In2Ga2AlSb5 [I-4m2] / PET-OMAD-S (machine-learned potential) / GH: 22.91 GPa / polycrystalline Young's modulus (Hill): 58.60 GPa / C11: 80.11 GPa / C12: 16.54 GPa / C13: 34.67 GPa / C33: 65.29 GPa
HfZr5As8 [I-4] / DFT-HSE06 / D(E) averaged from about 0.4 eV below to about 0.4 eV above EF: 0.139 states/eV per atom / E_mix (ref. Hf3As4 and Zr3As4, both I-43d): -0.068 meV atom⁻¹
Ca2Sc3GaTe8 [Pm], on the lattice of Ca2Al3GaTe8 / DFT-r2SCAN / nearest-neighbor distance averaged over all atoms: 2.779 Å / mean bond length between the Sc site and its 4 nearest neighbours: 2.772 Å
MgCdZn3O5 [R3m] / DFT-PBEsol / average volume per atom: 12.6 Å^3/atom